Computed values

- Au2BiGa (space group Pmmn): r²SCAN Bi quadrupolar asymmetry parameter ηQ 0.03
- In5IrLa3 (space group P-62m): r²SCAN La quadrupolar asymmetry parameter ηQ 0.01, principal EFG component Vzz at the Ir site -5.85 ×10²¹ V/m², Ir quadrupolar asymmetry parameter ηQ 0.00
- Y6Pd2Si (space group P-62m): r²SCAN Pd quadrupolar asymmetry parameter ηQ 0.00, Si quadrupolar asymmetry parameter ηQ 0.00
- Ga5Pt3Si (space group C2/c): r²SCAN Si quadrupolar asymmetry parameter ηQ 0.03